Calculated properties

Q: What does r2SCAN+rVV10 give for amorphous Sr₁₅Al₁₃.₄Si₁₂.₂O₅₉.₄ (remark: a learned potential made the glass)?
A: The density is 3.377 g/cm³, the Young's modulus is 69.7 GPa, the mean coordination of the cations is 5.02, the mean bond length is 2.142 Å and the formation energy is -3.22 eV/atom.

Q: What does r2SCAN+rVV10 give for amorphous Hf₁₇.₅Ti₁₁.₃Y₅.₅O₆₅.₈ (remark: a learned potential made the glass)?
A: The density is 7.134 g/cm³, the Young's modulus is 141 GPa, the mean coordination of the cations is 6.30, the mean bond length is 2.102 Å and the formation energy is -3.62 eV/atom.

Task: estimate the DFT (r2SCAN) result for amorphous CoNb (atomic ratio Co:Nb = 82:18) (remark: a learned potential made the glass).
Answer: density 8.898 g/cm³, mean coordination 12.6, mean bond length 2.592 Å and formation energy 0.0804 eV/atom

Q: What does r2SCAN+rVV10 give for amorphous Zr₃₀.₈La₅.₉O₄₉.₄N₁₃.₉ (remark: a learned potential made the glass)?
A: The density is 5.660 g/cm³, the Young's modulus is 133 GPa, the mean coordination of the cations is 6.31, the mean bond length is 2.213 Å and the formation energy is -3.21 eV/atom.

Task: estimate the r2SCAN+rVV10 result for amorphous Ga₁₃.₁Sn₁₃.₁In₁₁.₂O₆₂.₆ (remark: a learned potential made the glass).
Answer: density 6.301 g/cm³, Young's modulus 129 GPa, mean coordination of the cations 5.39, mean bond length 2.043 Å and formation energy -1.84 eV/atom

Q: What does r2SCAN+rVV10 give for amorphous Hf₁₅.₃Zr₈.₅Mg₆.₈Si₅O₆₄.₄ (remark: a learned potential made the glass)?
A: The density is 6.540 g/cm³, the Young's modulus is 124 GPa, the mean coordination of the cations is 5.74, the mean bond length is 2.050 Å and the formation energy is -3.48 eV/atom.

Task: estimate the r2SCAN+rVV10 result for amorphous Si₂₆.₈Zn₅.₇B₃.₂O₆₄.₂ (remark: a learned potential made the glass).
Answer: density 2.536 g/cm³, Young's modulus 59.6 GPa, mean coordination of the cations 3.90, mean bond length 1.658 Å and formation energy -2.75 eV/atom

Q: What does r2SCAN+rVV10 give for amorphous Zr89Y11 oxide (remark: a learned potential made the glass)?
A: The density is 5.636 g/cm³, the Young's modulus is 144 GPa, the mean coordination of the cations is 6.70, the mean bond length is 2.158 Å and the formation energy is -3.70 eV/atom.

Task: estimate the r2SCAN+rVV10 result for amorphous Al₃₁.₈Si₆B₂O₅₅.₄N₄.₈ (remark: a learned potential made the glass).
Answer: density 3.075 g/cm³, Young's modulus 154 GPa, mean coordination of the cations 4.40, mean bond length 1.782 Å and formation energy -2.97 eV/atom

Q: What does r2SCAN+rVV10 give for a-Hf0.88Mg0.12O1.88 (remark: a learned potential made the glass)?
A: The density is 8.929 g/cm³, the Young's modulus is 146 GPa, the mean coordination of the cations is 6.17, the mean bond length is 2.098 Å and the formation energy is -3.66 eV/atom.

Q: What does a learned potential give for amorphous Sb24Ge23Ga12Se41?
A: The density is 5.120 g/cm³, the number density is 35.57 atoms/nm³ and the mean coordination is 3.207.

Task: estimate the r2SCAN+rVV10 result for amorphous Si84Al16 oxynitride with 48% N (remark: a learned potential made the glass).
Answer: density 2.856 g/cm³, Young's modulus 173 GPa, mean coordination of the cations 4.04, mean bond length 1.715 Å and formation energy -1.98 eV/atom

Task: estimate the r2SCAN+rVV10 result for amorphous B₂₄.₈Al₁₉.₅O₃₄N₂₁.₇ (remark: a learned potential made the glass).
Answer: density 2.520 g/cm³, Young's modulus 110 GPa, mean coordination of the cations 3.58, mean bond length 1.640 Å and formation energy -2.09 eV/atom

Q: What does r2SCAN+rVV10 give for amorphous Al55Lu26Sr19 oxide (remark: a learned potential made the glass)?
A: The density is 5.016 g/cm³, the Young's modulus is 95.5 GPa, the mean coordination of the cations is 5.00, the mean bond length is 2.100 Å and the formation energy is -3.37 eV/atom.

Task: estimate the r2SCAN+rVV10 result for amorphous Si₂₅.₆Ba₁₂.₁Mg₅.₆O₃₂.₃N₂₄.₄ (remark: a learned potential made the glass).
Answer: density 3.846 g/cm³, Young's modulus 83.0 GPa, mean coordination of the cations 5.08, mean bond length 2.223 Å and formation energy -2.25 eV/atom

Q: What does r2SCAN+rVV10 give for amorphous Si₃₅O₅₅.₃N₉.₈ (remark: a learned potential made the glass)?
A: The density is 2.413 g/cm³, the Young's modulus is 96.5 GPa, the mean coordination of the cations is 3.99, the mean bond length is 1.646 Å and the formation energy is -2.60 eV/atom.

Q: What does r2SCAN+rVV10 give for amorphous Zn₃₀.₉Ga₁₁.₅In₃.₇O₅₃.₈ (remark: a learned potential made the glass)?
A: The density is 5.554 g/cm³, the Young's modulus is 90.8 GPa, the mean coordination of the cations is 4.33, the mean bond length is 1.975 Å and the formation energy is -1.69 eV/atom.

Task: estimate the r2SCAN+rVV10 result for amorphous Si₃₀.₉Ca₁₀.₆Ba₂.₆O₁₇.₉N₃₈ (remark: a learned potential made the glass).
Answer: density 3.167 g/cm³, Young's modulus 129 GPa, mean coordination of the cations 4.78, mean bond length 2.088 Å and formation energy -1.81 eV/atom

Task: estimate the r2SCAN+rVV10 result for amorphous Sn58Ga22Al20 oxide (remark: a learned potential made the glass).
Answer: density 5.814 g/cm³, Young's modulus 135 GPa, mean coordination of the cations 5.43, mean bond length 1.992 Å and formation energy -2.05 eV/atom

Q: What does r2SCAN+rVV10 give for amorphous Hf51Ti49 oxide (remark: a learned potential made the glass)?
A: The density is 6.911 g/cm³, the Young's modulus is 122 GPa, the mean coordination of the cations is 6.08, the mean bond length is 2.031 Å and the formation energy is -3.51 eV/atom.

Task: estimate the r2SCAN+rVV10 result for amorphous Ge22Sb22Te56 (remark: a learned potential made the glass).
Answer: density 5.697 g/cm³, Young's modulus 24.5 GPa, mean coordination 2.78, mean bond length 2.817 Å and formation energy 0.0324 eV/atom

Task: estimate the r2SCAN+rVV10 result for amorphous Hf55Al26Ba19 oxynitride with 26% N (remark: a learned potential made the glass).
Answer: density 7.198 g/cm³, Young's modulus 110 GPa, mean coordination of the cations 5.68, mean bond length 2.238 Å and formation energy -2.96 eV/atom

Task: estimate the r2SCAN+rVV10 result for amorphous Sn₂₆.₇Ga₈O₆₅.₃ (remark: a learned potential made the glass).
Answer: density 6.454 g/cm³, Young's modulus 143 GPa, mean coordination of the cations 5.77, mean bond length 2.043 Å and formation energy -1.79 eV/atom

Q: What does r2SCAN+rVV10 give for amorphous Si₁₈.₈Al₁₀.₁B₇.₂O₆₃.₈ (remark: a learned potential made the glass)?
A: The density is 2.403 g/cm³, the Young's modulus is 72.5 GPa, the mean coordination of the cations is 3.90, the mean bond length is 1.631 Å and the formation energy is -2.92 eV/atom.

Task: estimate the r2SCAN+rVV10 result for amorphous Ta₁₃.₇Zr₁₁.₅Hf₅.₉O₆₈.₉ (remark: a learned potential made the glass).
Answer: density 7.059 g/cm³, Young's modulus 109 GPa, mean coordination of the cations 6.05, mean bond length 2.056 Å and formation energy -3.36 eV/atom

Task: estimate the a learned potential result for amorphous GaGeTeSe (atomic ratio Ga:Ge:Te:Se = 13:18:55.2:13.8).
Answer: density 5.140 g/cm³, number density 29.91 atoms/nm³ and mean coordination 2.783

Task: estimate the r2SCAN+rVV10 result for amorphous Bi₈.₇Zr₈.₇Hf₂.₁Te₁₅.₃O₆₅.₂ (remark: a learned potential made the glass).
Answer: density 6.128 g/cm³, Young's modulus 49.3 GPa, mean coordination of the cations 4.99, mean bond length 2.111 Å and formation energy -1.97 eV/atom

Q: What does a learned potential give for amorphous GeSbTeSe (atomic ratio Ge:Sb:Te:Se = 18:9:59.9:13.1)?
A: The density is 5.307 g/cm³, the number density is 28.84 atoms/nm³ and the mean coordination is 2.641.

Q: What does r2SCAN+rVV10 give for amorphous Sn₂₃.₉In₇.₄Al₃.₉O₆₄.₈ (remark: a learned potential made the glass)?
A: The density is 6.421 g/cm³, the Young's modulus is 131 GPa, the mean coordination of the cations is 5.70, the mean bond length is 2.062 Å and the formation energy is -1.89 eV/atom.

Task: estimate the r2SCAN+rVV10 result for amorphous In₂₉.₄Zn₁₃.₂O₅₇.₄ (remark: a learned potential made the glass).
Answer: density 6.632 g/cm³, Young's modulus 108 GPa, mean coordination of the cations 5.26, mean bond length 2.122 Å and formation energy -1.71 eV/atom

Task: estimate the DFT (r2SCAN) result for amorphous CoFeP (atomic ratio Co:Fe:P = 48:38:14) (remark: a learned potential made the glass).
Answer: density 7.835 g/cm³, mean coordination 12.4, mean bond length 2.536 Å and formation energy -0.0636 eV/atom

Q: What does r2SCAN+rVV10 give for amorphous Ti56La19Ga15Bi10 oxide (remark: a learned potential made the glass)?
A: The density is 5.340 g/cm³, the Young's modulus is 105 GPa, the mean coordination of the cations is 5.95, the mean bond length is 2.129 Å and the formation energy is -3.08 eV/atom.